{"compound": "triclinic NO2", "space_group": "P-1, triclinic", "system": "under 2 GPa pressure", "method": "LDA", "lowest ω_opt(Γ) (< 0 if imaginary) [cm-1]": 115.3}
{"compound": "tetragonal HgLaSi", "space_group": "I4_1md, tetragonal", "method": "r2SCAN", "ΔEf [eV atom⁻¹]": -0.61}
{"compound": "trigonal Al4SrBaO8", "space_group": "P-31m, trigonal", "method": "RS-DDH", "calculated bandgap [eV]": 7.74}
{"compound": "Sc2ZrO", "space_group": "P63/mmc", "method": "HSE06", "cell volume per atom [A^3/atom]": 17.4}
{"compound": "monoclinic In2Cu2STe3", "space_group": "C2, monoclinic", "method": "PBEsol0+SOC", "calculated bandgap [eV]": 1.46}
{"compound": "cubic InLaF6", "space_group": "Fm-3m, cubic", "system": "under biaxial strain of +1% in the (001) plane", "method": "r2SCAN", "lowest ω_opt(Γ) (< 0 if imaginary) [cm-1]": 37.52, "one-third of the trace of the high-frequency dielectric tensor": 1.954, "n_avg (long-wavelength limit, mean over directions)": 1.398, "Δn (ne − no)": 0.000}
{"compound": "Hf2N2Se", "space_group": "Immm", "method": "DSH", "calculated smallest direct gap [eV]": 3.211}
{"compound": "orthorhombic Ba3BrCl5", "space_group": "Amm2, orthorhombic", "method": "HSE06+BSE", "refractive index at 589 nm including excitonic effects": 1.977}
{"compound": "LuScNb2O8", "space_group": "I-4m2", "system": "on the lattice of LuScV2O8", "method": "HSE06", "calculated smallest direct gap [eV]": 5.481}
{"compound": "monoclinic CoK2F2Br2", "space_group": "C2/m, monoclinic", "system": "+2% biaxial strain in (001), no Poisson relaxation", "method": "HSE06", "lowest ω_opt(Γ) (< 0 if imaginary) [cm-1]": 55.50}
{"compound": "rhombohedral As4Te3", "space_group": "R-3m, rhombohedral", "system": "under 1.5 GPa pressure", "method": "OFR2", "mean density of states in a window of roughly ±0.2 eV centred on EF [states/eV per atom]": 0.104}
{"compound": "rhombohedral Zn2Pb2SSe3", "space_group": "R3m, rhombohedral", "system": "fixed Hg2Zn2SSe3 cell", "method": "HSE06", "calculated bandgap [eV]": 0.96}
{"compound": "orthorhombic Al3Rh", "space_group": "Cmcm, orthorhombic", "method": "LDA", "mean density of states in a window of roughly ±0.2 eV centred on EF [states/eV per atom]": 0.262}
{"compound": "ScHf3N2S2", "space_group": "P3m1", "method": "r2SCAN", "mean density of states in a window of roughly ±0.2 eV centred on EF [states/eV per atom]": 0.349}
{"compound": "tetragonal AlGa2Hf", "space_group": "I4/mmm, tetragonal", "method": "r2SCAN", "cell volume per atom [A^3/atom]": 16.7}
{"compound": "Ti2Co3NiAl6", "space_group": "I4mm", "system": "at 6 GPa", "method": "r2SCAN", "remark": "without LO-TO splitting", "ω_max(Γ) [cm-1]": 411}